First-principles data

Calculations on ordered Hf₀.₇₅Zr₀.₂₅Se₀.₇₅Te₁.₂₅ (space group P3m1) (under 4 GPa) with r²SCAN+D3(BJ) yield a lattice parameter a of 3.794 Å, a unit-cell parameter c of 24.92 Å, a theoretical density of 8.026 g/cm³, an average nearest-neighbor distance of 2.744 Å, a shortest center-to-vertex distance in the Te coordination polyhedron of 2.830 Å and a longest Te–neighbour distance in the first coordination sphere of 2.876 Å.
Calculations on CaCoNiSi2 (space group P42/mmc) with r²SCAN yield a lattice parameter a of 3.907 Å, a unit-cell parameter c of 9.783 Å, a theoretical density of 4.756 g/cm³ and an average nearest-neighbor distance of 2.429 Å.
Calculations on Co₂PdSiO₄ (space group Fmm2) with r²SCAN yield a lattice parameter a of 6.605 Å, a b-axis length of 6.640 Å, a unit-cell parameter c of 8.542 Å, a theoretical density of 5.610 g/cm³, an average nearest-neighbor distance of 1.792 Å and a shortest center-to-vertex distance in the O coordination polyhedron of 1.632 Å.
Calculations on MgNi2O3 (space group Immm) with HSE06 (remark: not the ground state) yield a lattice parameter a of 2.969 Å, a b-axis length of 4.196 Å, a unit-cell parameter c of 8.862 Å, a theoretical density of 5.706 g/cm³ and an average nearest-neighbor distance of 2.091 Å.
With r²SCAN+D3(BJ), we obtain for Sb₃S₃O₂ (space group I4/mmm) (biaxial ε_∥ = -4.5%, (001) plane) a lattice parameter a of 3.647 Å, a unit-cell parameter c of 42.75 Å, a theoretical density of 5.763 g/cm³, an average nearest-neighbor distance of 2.297 Å, a shortest center-to-vertex distance in the Sb coordination polyhedron of 2.222 Å and a longest Sb–neighbour distance in the first coordination sphere of 2.617 Å.
With HSE06, we obtain for CsPdC2N2Br (space group I4/mmm) (at 8 GPa) a lattice parameter a of 7.050 Å, a unit-cell parameter c of 11.55 Å, a theoretical density of 4.297 g/cm³, an average nearest-neighbor distance of 1.845 Å, a shortest center-to-vertex distance in the C coordination polyhedron of 1.149 Å and a longest C–neighbour distance in the first coordination sphere of 1.149 Å.
Calculations on ordered Hg₀.₂Zn₀.₈Te (space group R3m) with r²SCAN yield a lattice parameter a of 4.382 Å, a unit-cell parameter c of 53.90 Å, a theoretical density of 6.115 g/cm³, an average nearest-neighbor distance of 2.662 Å, a shortest center-to-vertex distance in the Te coordination polyhedron of 2.638 Å and a longest Te–neighbour distance in the first coordination sphere of 2.806 Å.
With r²SCAN, we obtain for ordered Si₀.₅Ge₀.₁₂₅Sn₀.₃₇₅ (space group P3m1) (biaxial ε_∥ = -0.8%, (0001) plane) a lattice parameter a of 4.133 Å, a unit-cell parameter c of 13.71 Å, a theoretical density of 4.431 g/cm³, an average nearest-neighbor distance of 2.496 Å, a shortest center-to-vertex distance in the Ge coordination polyhedron of 2.497 Å and a longest Ge–neighbour distance in the first coordination sphere of 2.668 Å.
Calculations on CdI2-type SiS₂ with HSE06+D3 yield a lattice parameter a of 3.257 Å, a unit-cell parameter c of 5.957 Å, a theoretical density of 2.797 g/cm³, an average nearest-neighbor distance of 2.288 Å, a shortest center-to-vertex distance in the S coordination polyhedron of 2.288 Å and a longest S–neighbour distance in the first coordination sphere of 2.288 Å. Experiment gives SiS2 (orthorhombic, Ibam) a density of 2.04 g/cm³.
Calculations on VNi₃Se₄ (space group P4̄2m) (biaxial ε_∥ = +1%, (001) plane) with r²SCAN yield a lattice parameter a of 5.364 Å, a unit-cell parameter c of 5.400 Å, a theoretical density of 5.803 g/cm³, an average nearest-neighbor distance of 2.345 Å, a shortest center-to-vertex distance in the Se coordination polyhedron of 2.341 Å and a longest Se–neighbour distance in the first coordination sphere of 2.370 Å.
With PBEsol, we obtain for LaMn2Si2N (space group Cmmm) a lattice parameter a of 5.583 Å, a b-axis length of 5.590 Å, a unit-cell parameter c of 5.326 Å, a theoretical density of 6.373 g/cm³ and an average nearest-neighbor distance of 2.240 Å.
With r²SCAN, we obtain for Sc₄ZrAg (space group P4/mmm) a lattice parameter a of 3.240 Å, a unit-cell parameter c of 13.19 Å, a theoretical density of 4.544 g/cm³, an average nearest-neighbor distance of 3.078 Å, a shortest center-to-vertex distance in the Zr coordination polyhedron of 3.203 Å and a longest Zr–neighbour distance in the first coordination sphere of 3.240 Å.